DFT results

At the HSE06 ΔSCF on r²SCAN+rVV10 geometries level, a Sb atom (in C4H12N2Sb; bonded to 2 N, and to O of the surface) of the adsorbed product of the step O-H* + Sb(NMe2)3 → O-Sb(NMe2)2* + HNMe2 on α-cristobalite SiO2(101) with 4.9 single silanols per nm² (coverage 0.61 per nm²) (remark: its lab check passed, but had no case like this; its calibration, in a metal, may not carry over; the product may have lower forms; less sure, as electrons probably drifted into a level that the hole pulls down) shows an EB(Sb 3d5/2) (adsorbate-free surface E_vac = 0, calibrated to one experimental line) of 535.79 eV.